Relaxed structures from a DFT study of interstitial Si in Ga3AlAs4 (P-43m)

They can include metastable forms and reference structures, such as a clean host or a free molecule. Learned potentials proposed many of the starting structures, and made any amorphous part.

A periodic cell (Al6As24Ga18Si, charge -1, atomic moments summing to 0.5 μB), relaxed in r2SCAN:
49
Lattice="-5.6712 -5.6712 5.6712 -5.6712 5.6712 5.6712 -5.6712 0 -11.3425" pbc="T T T"
Ga -8.461 0.068 -8.533
As -7.151 1.499 -7.009
Ga -8.296 -2.586 -5.937
Al -5.662 0.046 -5.685
Ga -8.544 2.875 -5.64
As -9.899 1.4 -4.282
As -7.066 -1.342 -4.246
Si -10.593 -4.693 -3.488
Ga -11.24 2.894 -2.947
Ga -5.702 -2.825 -2.83
Ga -14.19 0.046 -2.808
Ga -8.519 0.022 -2.813
Ga -2.822 -0.012 -2.807
Ga -5.687 2.813 -2.831
Ga -11.412 -2.675 -2.718
As -12.601 1.513 -1.594
As -7.12 -4.232 -1.396
As -4.266 -1.44 -1.406
As -7.088 1.404 -1.382
As -9.941 -1.323 -1.333
As -9.923 4.141 -1.291
Ga -8.529 -2.81 0.02
Al -5.668 -0.02 0.003
Al -11.425 0.071 0.029
Ga -8.532 2.736 0.092
As -14.749 1.006 0.475
As -9.909 -4.255 1.439
As -7.103 -1.403 1.432
As -4.242 1.413 1.377
As -7.111 4.207 1.44
As -12.782 -1.411 1.472
As -9.968 1.377 1.497
Ga -5.679 -2.817 2.842
Ga -5.66 2.786 2.814
Ga -8.532 -0.032 2.881
Ga -14.234 -0.072 2.989
As -4.269 -1.313 4.179
As -4.292 4.22 4.218
As -7.076 -4.233 4.275
As -9.96 -1.439 4.278
As -7.112 1.415 4.252
Ga -8.498 -2.814 5.686
Al -11.398 -0.021 5.685
Al -5.687 0.023 5.67
Ga -8.556 2.785 5.693
Al -5.684 5.647 5.678
As -7.128 4.23 7.048
As -7.115 -1.357 7.098
As -9.988 1.395 7.103
